First-principles data

According to DFT (r2SCAN), Ac1 F8 H2 Hg1 (P-1) has an electrons per atom (filled shells, Hg 5d) of 9.5, a band centre from the valence band top (filled shells, Hg 5d) of -4.94 eV, an electrons per atom (filled shells, Ac 6d) of 0.8, a band centre from the valence band top (filled shells, Ac 6d) of -2.66 eV, an electrons per atom (filled shells, Ac 5f) of 0.4 and a band centre from the valence band top (filled shells, Ac 5f) of -2.13 eV.

At the r²SCAN+rVV10 level, Hg(ClO4)2·6H2O (P-3m1) shows an electrons per atom (filled shells, O 2p) of 4.8 and a band centre from the valence band top (filled shells, O 2p) of -3.18 eV.

According to DFT (r2SCAN), HfZrCSb (P-6m2) has an electrons per atom (filled shells, Hf 5d) of 3.0, an electrons per atom (filled shells, Zr 4d) of 3.0, a band centre from the Fermi level (filled shells, Zr 4d) of -2.84 eV, an electrons per atom (filled shells, C 2p) of 3.3, a band centre from the Fermi level (filled shells, C 2p) of -3.52 eV and an electrons per atom (filled shells, Sb 5s) of 1.6.

At the DFT (r2SCAN) level, Ca1 Ni2 Zn5 (Immm) shows an electrons per atom (filled shells, Ni 3d) of 9.1, a band centre from the Fermi level (filled shells, Ni 3d) of -1.74 eV, an electrons per atom (filled shells, Zn 3d) of 10 and a band centre from the Fermi level (filled shells, Zn 3d) of -7.38 eV.

According to r²SCAN+rVV10, C6H16Cl4CoN2 (C2/c) has an electrons per atom (filled shells, C 2p) of 2.9, a band centre from the valence band top (filled shells, C 2p) of -5.94 eV, an electrons per atom (filled shells, Cl 3p) of 5.6 and a band centre from the valence band top (filled shells, Cl 3p) of -2.63 eV.

According to r²SCAN+U, BaLa3Cr3TiO12 (Pmmm) has an electrons per atom (filled shells, Ba 5p) of 5.9, a band centre from the valence band top (filled shells, Ba 5p) of -11.39 eV, an electrons per atom (filled shells, La 5d) of 1.1, a band centre from the valence band top (filled shells, La 5d) of -3.70 eV, an electrons per atom (filled shells, La 4f) of 0.2 and a band centre from the valence band top (filled shells, La 4f) of -2.63 eV.

At the DFT (r2SCAN) level, Co3 Mn1 Ti2 (Cmmm) shows an electrons per atom (filled shells, Ti 3d) of 3.0, a band centre from the Fermi level (filled shells, Ti 3d) of -2.45 eV, an electrons per atom (filled shells, Mn 3d) of 5.7, a band centre from the Fermi level (filled shells, Mn 3d) of -2.63 eV, an electrons per atom (filled shells, Co 3d) of 7.8 and a band centre from the Fermi level (filled shells, Co 3d) of -2.43 eV.

According to DFT (r2SCAN), Co2 Ir1 Ni1 (I-4m2) has an electrons per atom (filled shells, Co 3d) of 7.7, a band centre from the Fermi level (filled shells, Co 3d) of -2.89 eV, an electrons per atom (filled shells, Ni 3d) of 8.8, a band centre from the Fermi level (filled shells, Ni 3d) of -2.17 eV, an electrons per atom (filled shells, Ir 5d) of 8.1 and a band centre from the Fermi level (filled shells, Ir 5d) of -3.54 eV.